Computed values

harmonic transition-state theory on r2SCAN+rVV10//rev-vdW-DF2 run on loss of a C atom from CHCHC* to the Rh(100) surface, leaving C2H2* + C* (remark: the same calculation in rev-vdW-DF2 missed its lab check on barriers) finished: decadic logarithm of the forward rate coefficient in s⁻¹ at 200 °C = 10.8, decadic logarithm of the forward rate coefficient in s⁻¹ at 300 °C = 11.2, decadic logarithm of the forward rate coefficient in s⁻¹ at 400 °C = 11.5, log10 of the reverse rate coefficient in s⁻¹ per surface site at 300 °C, for unit coverages of the reacting species = -0.6
harmonic transition-state theory on r2SCAN+rVV10//rev-vdW-DF2 run on MoOCl4(ads) → MoOCl3(ads) + Cl(ads) on Mo(321) at a B precoverage of 16.2 nm⁻², slab area 1.11 × 10⁻¹⁴ cm² per cell (remark: the same calculation in rev-vdW-DF2 missed its lab check on clean surfaces' barriers; it may split as it lands; the search may have missed a lower arrangement of the layer; may be too fast, as any rise to the separated fragments isn't counted) finished: decadic logarithm of the forward rate coefficient in s⁻¹ at 200 °C = 12.4, decadic logarithm of the forward rate coefficient in s⁻¹ at 300 °C = 12.4, decadic logarithm of the forward rate coefficient in s⁻¹ at 400 °C = 12.4
harmonic transition-state theory on r2SCAN+rVV10//rev-vdW-DF2 run on HCOOH(ads) → COOH(ads) + H(ads) on Ru(10-15) with 0.6 nm⁻² of preadsorbed para-cymene, 1.69 nm² cell, cymene: p-cymene (remark: the same calculation in rev-vdW-DF2 missed its lab check on clean surfaces' barriers; an adsorbed state may be short-lived; the search may have missed a lower arrangement of the layer) finished: decadic logarithm of the forward rate coefficient in s⁻¹ at 200 °C = 9.3, decadic logarithm of the forward rate coefficient in s⁻¹ at 300 °C = 10.0, decadic logarithm of the forward rate coefficient in s⁻¹ at 400 °C = 10.6
harmonic transition-state theory on r2SCAN+rVV10//rev-vdW-DF2 run on reaction Co(EtCp)2* → Co(cyclo[C(CHCH3)CHCHCHCH])(EtCp)* + H* on Si-terminated CoSi2(111) precovered with 6.1 Co per nm², slab area 1.49 × 10⁻¹⁴ cm² per cell (remark: the same calculation in rev-vdW-DF2 missed its lab check on clean surfaces' barriers; may include the slab's own magnetism; may be too fast, as any rise to the separated fragments isn't counted) finished: decadic logarithm of the forward rate coefficient in s⁻¹ at 200 °C = 9.0, decadic logarithm of the forward rate coefficient in s⁻¹ at 300 °C = 9.7, decadic logarithm of the forward rate coefficient in s⁻¹ at 400 °C = 10.2, log10 of the reaction probability per incident gas molecule at 300 °C = 0.0
harmonic transition-state theory on RPBE//rev-vdW-DF2 run on reaction NH3* + I* → NH2* + HI* on Ni/Si-terminated NiSi(010) (axes b < a < c) finished: log10 of the forward rate coefficient in s⁻¹ per surface site at 200 °C, for unit coverages of the reactants = -0.6, log10 of the forward rate coefficient in s⁻¹ per surface site at 300 °C, for unit coverages of the reactants = 1.9, log10 of the forward rate coefficient in s⁻¹ per surface site at 400 °C, for unit coverages of the reactants = 3.7, log10 of the reverse rate coefficient in s⁻¹ per surface site at 300 °C, for unit coverages of the reacting species = 11.7
harmonic transition-state theory on r2SCAN+rVV10//rev-vdW-DF2 run on reaction AlH3(N(CH3)3)* → AlH3* + N(CH3)3* on Ir(111) precovered with 1.9 hfac per nm², 1.61 nm² cell, hfac: hexafluoroacetylacetonate (remark: the same calculation in rev-vdW-DF2 missed its lab check on clean surfaces' barriers; it may split as it lands; the barrier may be too high, as the path starts above the reactants' lowest state; only an estimate, as no saddle converged; may be too fast, as any rise to the separated fragments isn't counted; further bonds break past the saddle) finished: decadic logarithm of the forward rate coefficient in s⁻¹ at 200 °C = -13.6, decadic logarithm of the forward rate coefficient in s⁻¹ at 300 °C = -8.9, decadic logarithm of the forward rate coefficient in s⁻¹ at 400 °C = -5.6
harmonic transition-state theory on r2SCAN+rVV10//rev-vdW-DF2 run on reaction Al(dmap)* → Al* + dmap* on Al/Cu-terminated θ-CuAl2(101), dmap: 1-dimethylamino-2-propoxide (remark: the same calculation in rev-vdW-DF2 missed its lab check on barriers; the saddle has no imaginary mode on a rigid slab) finished: decadic logarithm of the forward rate coefficient in s⁻¹ at 200 °C = 0.7, decadic logarithm of the forward rate coefficient in s⁻¹ at 300 °C = 2.9, decadic logarithm of the forward rate coefficient in s⁻¹ at 400 °C = 4.4, log10 of the reverse rate coefficient in s⁻¹ per surface site at 300 °C, for unit coverages of the reacting species = 7.0
harmonic transition-state theory on optB88-vdW//rev-vdW-DF2 run on CH3NH2* → CH2NH2* + H* on D0₂₃-ZrAl3(110), Al-terminated (remark: the same calculation in rev-vdW-DF2 missed its lab check on barriers) finished: decadic logarithm of the forward rate coefficient in s⁻¹ at 200 °C = -2.6, decadic logarithm of the forward rate coefficient in s⁻¹ at 300 °C = 0.1, decadic logarithm of the forward rate coefficient in s⁻¹ at 400 °C = 2.0, log10 of the reverse rate coefficient in s⁻¹ per surface site at 300 °C, for unit coverages of the reacting species = -1.4, log10 of the reaction probability per incident gas molecule at 300 °C = -7.1
harmonic transition-state theory on rev-vdW-DF2 run on loss of the acac ligand from Al(acac)(CH3)* yielding Al(CH3)* + acac* on the Al/Ru termination of RuAl(110), acac: acetylacetonate (remark: this method missed its lab check on barriers; DFT didn't follow the whole path) finished: decadic logarithm of the forward rate coefficient in s⁻¹ at 200 °C = 6.2, decadic logarithm of the forward rate coefficient in s⁻¹ at 300 °C = 7.6, decadic logarithm of the forward rate coefficient in s⁻¹ at 400 °C = 8.6, log10 of the reverse rate coefficient in s⁻¹ per surface site at 300 °C, for unit coverages of the reacting species = 11.6
harmonic transition-state theory on r2SCAN+rVV10//rev-vdW-DF2 run on the reaction Sc(acac)3* + H* → Sc(acac)2* + Hacac* on Sc/Si-terminated ScSi(010) (axes c < a < b), Hacac: acetylacetone (enol), acac: acetylacetonate (remark: the same calculation in rev-vdW-DF2 missed its lab check on barriers) finished: log10 of the forward rate coefficient in s⁻¹ per surface site at 200 °C, for unit coverages of the reactants = -16.6, log10 of the forward rate coefficient in s⁻¹ per surface site at 300 °C, for unit coverages of the reactants = -11.3, log10 of the forward rate coefficient in s⁻¹ per surface site at 400 °C, for unit coverages of the reactants = -7.6, log10 of the reverse rate coefficient in s⁻¹ per surface site at 300 °C, for unit coverages of the reacting species = -10.2
harmonic transition-state theory on rev-vdW-DF2 run on the reaction Al(iPr-amd)* → Al* + iPr-amd* on Al-terminated Ni2Al3(10-11), iPr-amd: N,N'-diisopropylacetamidinate (remark: this method missed its lab check on barriers; DFT didn't follow the whole path) finished: decadic logarithm of the forward rate coefficient in s⁻¹ at 200 °C = 4.4, decadic logarithm of the forward rate coefficient in s⁻¹ at 300 °C = 6.1, decadic logarithm of the forward rate coefficient in s⁻¹ at 400 °C = 7.2, log10 of the reverse rate coefficient in s⁻¹ per surface site at 300 °C, for unit coverages of the reacting species = -0.1
harmonic transition-state theory on RPBE//rev-vdW-DF2 run on step CH3OH* → CH3* + OH* on the tetragonal polymorph of MoSi2, (110) facet, Mo/Si-terminated finished: decadic logarithm of the forward rate coefficient in s⁻¹ at 200 °C = -2.0, decadic logarithm of the forward rate coefficient in s⁻¹ at 300 °C = 0.8, decadic logarithm of the forward rate coefficient in s⁻¹ at 400 °C = 2.7, log10 of the reverse rate coefficient in s⁻¹ per surface site at 300 °C, for unit coverages of the reacting species = -3.5, log10 of the reaction probability per incident gas molecule at 300 °C = -13.5